Simulation summary

Crystal, Space group, System, Functional, d_min(I-Rh) [Å], d_min(I-Si) [Å], Distance from I to the nearest ideal Si lattice site (vacant) [Å]
RhSi, "Pnma, No. 62", "I bound to the Rh vacancy, I with 5 Rh and 5 Si neighbors, one Si leaving its site to form the antisite Si_Rh", r2SCAN, 2.57, 2.88, 0.15